DFT results

r2SCAN+U predicts that Fe2Ti3Sn(PO4)6 in P1 has an energy above hull of 30 meV/atom, a density of 3.48 g/cm³ and a formation energy with spin-orbit coupling of -2.561 eV/atom.